PbZnCuAgTe₄ (I4̄) by EV93 -> calculated band gap 0.00 eV
Al₅In₂As₅P₂ (R3m) by HISS+SOC -> calculated band gap 1.69 eV
GaH3 (Immm), on the lattice of AlH3 by rev-vdW-DF2 -> calculated band gap 0.00 eV
BiO₂ (bismuth dioxide) (C2/c), +3% [001] uniaxial strain, lateral dimensions fixed by DFT-HSE06 -> calculated band gap 2.16 eV [observed: unstrained BiO2 (monoclinic, C2/c): optical gap 2.0 eV (powder, UV-Vis diffuse reflectance)]
Sn₂PtHfS₈ (C2/m) by DFT-HSE06 -> calculated band gap 1.60 eV
rhombohedral aluminum carbide, +2.4% [112̄0] uniaxial strain, lateral dimensions fixed by DFT-HSE06 -> calculated band gap 1.92 eV [observed: unstrained Al4C3 (R-3m): band gap 3.0 eV (approximate value)]
Ga₄As₂BiP (I4̄), +0.8% isotropic strain within the (110) plane by HSE12s -> calculated band gap 0.64 eV
Hg₃BeTeS₃ (R3m), uniaxially strained by -1.6% along [11̄00] by DD-r2SCANH -> calculated band gap 1.26 eV
BaTe (barium telluride) (P6₃/mmc) by mBJ -> calculated band gap 2.16 eV
Ga₃B₂NAs₄ (R3m) by DFT-HSE06 -> calculated band gap 0.00 eV
PtNiCo₄Fe₂B₄ (Amm2) by DFT (LDA) -> calculated band gap 0.00 eV
NaSnBr3 (Cmc21) by LC-ωPBE -> calculated band gap 7.38 eV
CsMgSb (P4/nmm) by DD-r2SCANH -> calculated band gap 1.70 eV
PtNiY₂C (P4/mmm) by DFT-HSE06 -> calculated band gap 0.00 eV
BeAg2GeTe3Se (P1), -1.5% biaxial strain in the (001) plane by DFT-HSE06 -> calculated band gap 1.23 eV
BiPd₃ (Pmmn), with the lattice vectors of Pd₃Sn by r2SCAN+rVV10 -> calculated band gap 0.00 eV